Simulation summary

PBEsol on HSE06 geometries gives the Sc_Si–P_Si pair in 4H-SiC (4H polytype, charge +1, spin 1/2, on the quasi-cubic site of Si and the quasi-cubic site of Si, about C1 symmetry, nucleus: C with 4 Si at 1.87 to 1.90 Å, 2.81 Å from the atom with the most spin) a ¹³C Fermi contact term a of 6.45 MHz, a b(¹³C) (where A∥ = a + 2b) of 6.57 MHz and a Voronoi atomic spin population ρ of 0.060 electrons.
r²SCAN on HSE06 geometries gives the S_C–Al_C pair in C (space group Fd-3m, #227) (charge 0, spin 1/2, about Cs symmetry, nucleus: C with 4 C at 1.51 to 1.58 Å, 2.43 Å from the atom with the most spin, mean of 2 alike) (remark: in a test radical the isotropic part was over 25% off the all-electron value) a ¹³C Fermi contact term a of 27.1 MHz and a b(¹³C) (where A∥ = a + 2b) of -0.83 MHz.